Simulation summary

- gaseous CoCl2Br, name: bromodichlorocobalt: G0W0@ωB97X-D3(BJ)//ωB97X-D3(BJ) (remark: not checked against measurements) ionisation energy of occupied level 1, counted from the highest, degenerate levels grouped 10.9 eV, ionisation energy of occupied level 2, counted from the highest, degenerate levels grouped 11.2 eV, ionisation energy of occupied level 3, counted from the highest, degenerate levels grouped 11.4 eV, ionisation energy of occupied level 4, counted from the highest, degenerate levels grouped 11.5 eV, ionisation energy of occupied level 5, counted from the highest, degenerate levels grouped 12.0 eV, ionisation energy of occupied level 6, counted from the highest, degenerate levels grouped 12.2 eV
- NH2/Mo(321) with 1.2 preadsorbed C6H5C2H5 per nm², 1.67 nm² cell, PhEt: ethylbenzene: r2SCAN+rVV10//rev-vdW-DF2 (remark: the same calculation in rev-vdW-DF2 missed its lab check on clean surfaces; the clean surface's cell may differ in width) change in adsorption energy relative to the clean surface (positive = weaker binding) 0.05 eV